slab model of the orthorhombic Pca21 ZrO2 (101) surface (free-standing, 6 cation layers), polar axis c, with 3 H2O taken up on each face and 1 × (H⁺ taken off on the positive face and H⁺ added on the negative face) per 37 Å² cell / LDA on r²SCAN+rVV10 geometries (remark: not checked against measurements; sensitive to the arrangement of H) / vacuum-level shift on going from the negatively to the positively polarised face 1.11 eV
slab model of the orthorhombic Pca21 Hf0.5Zr0.5O2 (100) surface (free-standing, 6 cation layers), polar axis c, Hf and Zr in alternate planes, with 2 HCl taken up on each face per 26 Å² cell / PBEsol on r²SCAN+rVV10 geometries (remark: not checked against measurements; sensitive to the arrangement of H) / vacuum-level shift on going from the negatively to the positively polarised face -0.22 eV
slab model of the orthorhombic Pca21 HfO2 (001) surface (free-standing, 6 cation layers), polar axis c, at -1.5% biaxial strain, with 1 × (OH⁻ added on the positive face and H⁺ added on the negative face) per 25 Å² cell / HSE06 on r²SCAN+rVV10 geometries (remark: not checked against measurements; sensitive to the arrangement of H) / vacuum-level shift on going from the negatively to the positively polarised face -0.28 eV